Simulation summary

1. OH-terminated α-cristobalite SiO2(101), 4.9 single SiOH/nm², reaction O-Zr(NMe2)3* + H → O-Zr(NMe2)2* + HNMe2 (ligand's removal by a hydrogen atom; following O-H* + Zr(NMe2)4 → O-Zr(NMe2)3* + HNMe2; the grafted Zr is bonded to one O and one OH of the surface), 1.63 nm² surface cell: rev-vdW-DF2//r2SCAN+rVV10 (remark: not checked against measurements; a lower path may exist; other bonds change too) reverse barrier (from the adsorbed products) 1.04 eV, overall barrier (largest rise from any state to a later one, desorption included) 0.63 eV